Q: What does r²SCAN+rVV10 give for the band of the symmetric N-H stretch of weakly hydrogen-bonded NH2 bonded to Hf and Si (one mode per cell) at the reacting site after the step N-H* + Hf(OMe)4 → N-Hf(OMe)3* + MeOH on β-Si3N4(0001) with surface densities of 6.0 nm⁻² for NH2 and 6.0 nm⁻² for NH (computational cell 1.5 nm² in area) (remark: the product may have lower forms)?
A: The average length of the stretching bonds is 1.013 Å, the Cartesian IFC between the bonded atoms in the bond direction is 41.3 eV/Å² and the H···N hydrogen-bond length is 2.30 Å.

Q: What does transition-state theory on rev-vdW-DF2//r²SCAN+rVV10 give for the reaction [C5H6O2]H* + AlMe2(OiPr) → [C5H6O2]AlMe(OiPr)* + CH4 (AlMe2(OiPr) = isopropoxodimethylaluminium) at a full inhibitor layer of acetylacetone (enol) (bound by Hacac → C5H7O2* + ½ H2; 2.5 per nm²) on bare ruthenium(0001) (1.57 nm² periodic slab, gas held at 10 Pa) (remark: not checked against measurements; with estimated vibrations)?
A: The log10(net TOF / s⁻¹) at 150 °C, without competing reactions is -4.0, the log10(net TOF / s⁻¹) at 250 °C, without competing reactions is -3.6 and the log10(net TOF / s⁻¹) at 350 °C, without competing reactions is -3.4.

Task: estimate the r²SCAN molecular dynamics result for one impact of a neutral 35 eV Ar atom on (100)-oriented Si slab with a 2×1 reconstruction and every dimer atom singly terminated by Cl (incident along the normal, on a line that passes 1.91 Å from Si 1.2 Å below the top and 0.14 Å from Si 2.5 Å below the top, slab at 0 K, depths below the host's highest atom, negative above it) (remark: one trajectory, not a mean).
Answer: projectile's kinetic energy 548.7 fs into the simulation 0.02 eV

Task: estimate the r²SCAN on r²SCAN+rVV10 geometries result for one Ar atom in a-SiO2 (normal density, bond-switching model) (passing through a ring of 12 Si and 12 O at one periodic cell's bottleneck, centred 2.53 Å from the nearest atom of the undisturbed structure, closest contact 2.74 Å between Ar of the gas and O of the glass) (remark: the same calculation in r2SCAN+rVV10 missed its lab check on average over such films; the glass is a bond-switching model).
Answer: permeation energy barrier ΔE_perm (top of the easiest pathway through the glass, with the free gas as zero) 0.58 eV and migration barrier from the lowest-energy site to the highest saddle point on the most favorable path through the glass 0.64 eV

Task: estimate the PBEsol + Boltzmann transport with a constant mean free path result for Tl3Lu5 in #193 (r²SCAN geometry) (remark: not checked against measurements).
Answer: transverse orbital magnetoresistance ratio averaged over three axes for field times mean free path of 100 T nm 4.7 %, transverse orbital magnetoresistance ratio averaged over three axes for field times mean free path of 1000 T nm 110 %, ordinary (orbital) longitudinal magnetoresistance averaged over three axes at a field–mean-free-path product of 100 T nm 2.0 % and ordinary (orbital) longitudinal magnetoresistance averaged over three axes at a field–mean-free-path product of 1000 T nm 32 %

Q: What does PBE0-D3(BJ) on r²SCAN+rVV10 geometries give for the reaction Si-C + H2O → Si-OH + H-C of one molecule with one Si-C bond in amorphous SiBCN with 8% H (modelled as Si28B24N54C8H10) (at one 1.93 Å bond picked for a low transition state, with the attacked Si bonded to 3 N and 1 C, and the leaving C to 2 B and 2 Si at angles of 95°, 112° and 129° to the bond) (remark: barely checked against measurements; the glass is a bond-switching model; other bonds change too; this glass's gap and easiest reactions may be those of defects; probably about 0.2 eV too low, to judge by coupled cluster on molecules; a higher saddle may lie on the way)?
A: The TS energy (relative to the isolated molecule and bare glass) is -0.40 eV and the activation energy relative to the molecule's lowest-energy state next to the bond is 0.26 eV.

Task: estimate the r²SCAN+rVV10 on rescaled r²SCAN geometries result for chlorine trapped by the nitrogen vacancy in TaN in #189 (remark: not checked against measurements; the small cell strains the interstitial, raising its energy).
Answer: log₁₀ cv for 50% Cl trapping at 100 °C (cv in vacancies per host atom) -49.0, log₁₀ cv for 50% Cl trapping at 400 °C (cv in vacancies per host atom) -27.0 and log₁₀ cv for 50% Cl trapping at 800 °C (cv in vacancies per host atom) -16.8

Task: estimate the PBEsol result for randomly distributed Si_Ti substitutional defects in TiSi2 in #70 (6.2 defects per 100 lattice sites, i.e. 19% of the Ti sublattice) (remark: many defects may have changed form on relaxing).
Answer: typical Ti–Ti NN distance 3.15 Å, typical distance d(Ti–Si) to the closest Si atom 2.53 Å and typical Si–Si NN distance 2.49 Å

Task: estimate the HSE06 on r²SCAN geometries result for an O atom (bonded to 1 Ga and 2 Zn at 1.82 to 1.97 Å) in a-In–Ga–Zn–O with cation ratio In:Ga:Zn = 1:3:2 (defect-free, melt-quenched sample 7) (remark: such values missed their lab check; a learned potential made the glass).
Answer: ¹⁷O C_Q 4.82 MHz

Q: What does r2SCAN give for Ni substituting for Al at the Σ5 (310)[001] symmetric tilt grain boundary in CsCl-type RuAl (1.18 solute atoms per nm²)?
A: The minimum Ni-Al distance is 2.35 Å, the minimum Ni-Ru distance is 2.57 Å, the net Bader charge of the Ni solute atom is -0.39 e and the normal expansion relative to the clean grain boundary is -0.04 Å.

Q: What does r²SCAN on HSE06 geometries give for a vacancy–B defect pair (v_C–B_C) in 4H-SiC (4H polytype, charge state 0, S = 1/2, both on quasi-cubic C sites, approximately C1 symmetry)?
A: The integrated spin density summed over all B sites is 0.00 electrons, the integrated spin density summed over all C sites is 0.29 electrons and the integrated spin density summed over all Si sites is 0.70 electrons.

Task: estimate the ωB97M-V/SMD//B3LYP-D4 result for the first intermediate in the aqueous cleavage of the Si-H bond of Si(OH)F2-H by OH⁻ (3 further explicit waters, etchant at 1 mol/L, associative path; at this point: adduct).
Answer: Si(central)–H(leaving) Wiberg index 0.81, IAO atomic charge at the Si centre 1.72 e and leaving H atom charge (IAO) -0.26 e

Q: What does r²SCAN+rVV10 on rev-vdW-DF2 geometries give for an ordered monolayer of the amine C18H39N (R-NH2 → RNH2*, R = octadecyl) on bare (100) surface of TiN (molecular coverage 4.48 nm⁻², 2 per periodic cell) (remark: not checked against measurements)?
A: The SAM formation energy per molecule vs the unfunctionalized surface and gas-phase precursor (negative if exothermic) is -2.40 eV and the substrate work function before coating is 2.78 eV.

Q: What does ωB97M-V//ωB97X-D3(BJ) give for the gas-phase EI fragmentation NF2Cl + e⁻ → [NF2]⁺ + Cl + 2e⁻ (remark: not checked against measurements)?
A: The minimum energy thermochemically required for the reaction at 0 K is 13.03 eV.

Q: What does r2SCAN give for an In atom (neighbours O at 2.10, 2.11, 2.12, 2.18 and 2.37 Å; nearest metal Zn at 3.05 Å; 5.3 Å from the defect) at an O vacancy (charge +1; the missing O was bonded to 3 In and 1 Zn; nearest metals In at 1.6 Å, In at 2.0 Å, In at 2.8 Å, Zn at 2.8 Å and Zn at 3.3 Å) in reduced-density amorphous InGaZnO4 (ρ = 5.24 g cm⁻³) (remark: not checked against measurements; a learned potential made the glass; this method's Ga and In couplings were 30 to 70% too small in two measured radicals; the isotropic part lacks core polarization; this form is never the stable one in HSE06)?
A: The ¹¹⁵In isotropic hyperfine coupling constant is 50.0 MHz, the ¹¹⁵In hyperfine coupling tensor principal component (smallest in magnitude) is 46.4 MHz, the ¹¹⁵In HFCC (intermediate-magnitude principal component) is 46.7 MHz and the largest-magnitude eigenvalue of the In-115 hyperfine matrix is 56.9 MHz.

Q: What does RPBE//rev-vdW-DF2 give for CHCC adsorbed on Mo(321) (remark: the same calculation in rev-vdW-DF2 missed its lab check)?
A: The formation energy ΔEf with respect to gaseous CH4 and H2 is 3.28 eV.

Task: estimate the r²SCAN+rVV10 result for one H2O molecule in Si2N2O (amorphous) (static structure, most stable location in one simulation box, center-to-nearest-atom distance in undisturbed glass: 2.35 Å, shortest contact: H···O 1.79 Å) (remark: a learned potential made the glass; for the intact gas, which may also react with the glass).
Answer: guest harm. vib. freq. (highest, glass fixed) 3580 cm⁻¹, 2nd highest harmonic frequency of the guest (host atoms fixed) 3350 cm⁻¹, 3rd highest harmonic frequency of the guest (host atoms fixed) 1540 cm⁻¹, harmonic vibrational frequency of the guest's 4th highest mode with the glass atoms frozen 890 cm⁻¹, harmonic vibrational frequency of the guest's 5th highest mode with the glass atoms frozen 730 cm⁻¹ and harmonic vibrational frequency of the guest's 6th highest mode with the glass atoms frozen 490 cm⁻¹

Q: What does ωB97X-D3(BJ) give for the abstraction NbBr5(g) + CH3(g) → NbBr4(g) + CH3Br(g)?
A: The ΔS_rxn at 298 K and 1 bar is 21.5 J/(mol K) and the ZPE contribution to the enthalpy of reaction is 17.5 kJ mol⁻¹.

Q: What does rev-vdW-DF2 give for Co(iPr-dad) adsorbed on Co/Si-terminated CoSi(100) (iPr-dad: 1,4-diisopropyl-1,4-diazabutadiene)?
A: The minimum bond length from adsorbed-species cobalt to surface silicon is 2.20 Å, the shortest bond from adsorbate Co to surface Co is 2.47 Å, the minimum bond length from adsorbed-species nitrogen to surface cobalt is 1.98 Å, the minimum bond length from adsorbed-species nitrogen to surface silicon is 1.81 Å, the maximum C-C bond length within the adsorbate is 1.53 Å and the internal Co-N bond length of the adsorbate is 2.06 Å.

Q: What does PBE0-D3(BJ) give for gaseous Cu(nacnac)(C2Me2) (C2Me2: 2-butyne, nacnac: N,N'-dimethyl-2,4-pentanediiminato)?
A: The Cu-N bond distance, center to ligand is 1.928 Å, the Cu-C bond distance, center to ligand is 1.930 Å, the intrinsic atomic orbital (IAO) charge of the central Cu atom is 0.94 e and the q_Bader(Cu), central atom is 0.72 e.

Task: estimate the r²SCAN on HSE06 geometries result for F on O's site next to interstitial N in monoclinic HfO2 in P21/c (charge +1, spin 1/2, on the O site with 3 Hf at a mean 2.08 Å, about C1 symmetry, nucleus: O with 3 Hf at 2.04 to 2.14 Å, 2.5 Å from the atom with the most spin) (remark: this charge is never the stable one).
Answer: ∫(ρ↑ − ρ↓) dV over the atom's Voronoi cell 0.057 electrons

Q: What does transition-state theory with Eckart tunneling on r²SCAN-D4//ωB97X-D3(BJ) give for the gas-phase reaction Hf(CH3O)3Cp + Si(NH2)4 → Hf(NHSi(NH2)3)(CH3O)2Cp + CH3OH (second reactant: a molecular model of an amino group; surface modeled: silicon nitride) (remark: not checked against measurements; another of the model's groups binds in the highest saddle, which may lie too low; overstated, as the saddle lies below the reactants)?
A: The log10 of the bimolecular rate constant in cm³/(molecule·s) at 100 °C (high-pressure limit) is -17.2, the log10 of the bimolecular rate constant in cm³/(molecule·s) at 200 °C (high-pressure limit) is -17.0, the log10 of the bimolecular rate constant in cm³/(molecule·s) at 300 °C (high-pressure limit) is -16.9 and the log10 of the bimolecular rate constant in cm³/(molecule·s) at 400 °C (high-pressure limit) is -16.8.

Q: What does RPBE//PBE0-D3(BJ) give for the gas-phase reaction Ni(PF3)4 → Ni(PF3)3 + PF3 (remark: the same calculation in ωB97M-V missed its lab check)?
A: The reaction enthalpy at 298 K is 95.1 kJ mol⁻¹.

Q: What does RPBE//rev-vdW-DF2 give for the reaction HCOOH* + F* → HCOO* + HF* on Ir(111) (remark: a lower minimum lies just before the saddle; the top lies below the separated reactants or products)?
A: The activation energy Ea (reference: reactants adsorbed separately) is -0.06 eV.

Task: estimate the r²SCAN+rVV10 with PBEsol's Born charges and ε∞ result for (La, Al) co-substituted perovskite SrTiO3 (1 La on Sr sites and 1 Al on Ti sites per 4 formula units) (lowest arrangement found, (111) film at +2% biaxial strain, space group P1, pseudocubic axes a ≤ b ≤ c, single domain at 0 K and fixed strain) (remark: this method missed its lab check; functionals disagree on how polar it is; for one orientation of the dopants; seems to include a switch that may be irreversible; the cell is polar, so this may be a frozen ferroelectric's response; r2SCAN+rVV10 missed a lab check of how strain shifts anatase's soft mode; omits the quantum motion that keeps real SrTiO3 non-polar).
Answer: through-thickness polarization induced by a 1 MV/cm field (polarity with the stronger response) 14.28 μC/cm2 and ESD (1 MV/cm, field normal to film, softer sense) 5.50 J/cm³

Task: estimate the r2SCAN result for an In atom (bonded to 6 O at 2.17 to 2.34 Å) in In-Ga-O in the amorphous phase (In:Ga at. ratio 3:1) (defect-free, melt-quenched sample 2) (remark: such values missed their lab check, which had only other elements; a learned potential made the glass).
Answer: indium-115 quadrupolar coupling C_Q -66 MHz and ηQ 0.83

Task: estimate the DLPNO-CCSD(T)/CBS//B3LYP-D4 plus ωB97M-V/SMD solvation result for the conversion of H2O2 and GeF(SiH3)3 to H2O and GeF(SiH3)2(OSiH3) in an aqueous medium (undissociated solutes at 1 mol L⁻¹ in pure water, no explicit solvent molecules) (remark: checked against only a few measurements).
Answer: change in Gibbs energy on reaction at 25 °C -445.9 kJ mol⁻¹

Task: estimate the r²SCAN+rVV10 result for cluster of 5 Cu atoms on Ta(110) (energetically preferred flat adsorption geometry).
Answer: closest Cu···Cu contact within the cluster 2.56 Å, nearest-neighbour distance to surface Ta 2.49 Å, Bader net charge on the supported cluster (positive = electron-deficient) -1.95 e, Σm_Hirshfeld over the cluster atoms (spin only) 0.0 Bohr magnetons and adhesion energy of the cluster to the support, without cluster relaxation energy (positive = attractive) 13.51 eV

Task: estimate the r²SCAN+rVV10 result for a free-standing (100) nanosheet of β-Ga2O3 (C2/m) containing 6 layers of cations (indexed on a 12.2 × 3.0 × 5.8 Å cell, 2×1 cell, with 2 × (O replaced by 2 F) on each face per 35 Å² cell) (remark: not checked against measurements).
Answer: effective CN in cation plane 1, numbered from the surface inward and averaged over both faces 4.6, effective CN in cation plane 2, numbered from the surface inward and averaged over both faces 4.9 and effective CN in cation plane 3, numbered from the surface inward and averaged over both faces 4.9

Task: estimate the r²SCAN+rVV10 result for layered hexagonal (held flat) AlN with In on 33.3% of the cation sites (clamped to the wurtzite phase's (0001) plane at 0% biaxial strain, one quasi-random Al32In16N48 cell).
Answer: volume/cation 22.42 Å³, c/a ratio 1.520 and half the trace of the in-plane stress tensor (tensile positive) -24.0 GPa

Q: What does r2SCAN give for interstitial N at the coincidence interface of B20 CoSi(001) with O-terminated α-quartz SiO2(0001) (one solute atom per 1.54 nm², with SiO2 strained 2.9% and 1.8% to fit a 8:7 surface-cell match at 0° rotation) (remark: not checked against measurements; an idealized interface, with no sites tried inside the SiO2; the partner has distorted; the host has moments that may be an artifact; the interface was relaxed in a higher electronic state; the conductor would break within itself first; the fracture surfaces are metastable; the bare oxygen-rich face may have a lower form)?
A: The free-surface segregation energy from an interstitial site in bulk CoSi (negative if bound), solute on the CoSi fracture surface is -3.55 eV.

Task: estimate the PBE0-D3(BJ)//ωB97X-D3(BJ) result for the gas-phase dissociative electron attachment e⁻ + 2-C5F8 → CF3CCCF2⁻ + CF3 (parent molecule: octafluoro-2-pentyne) (remark: not checked against measurements).
Answer: minimum energy thermochemically required for the reaction at 0 K 1.17 eV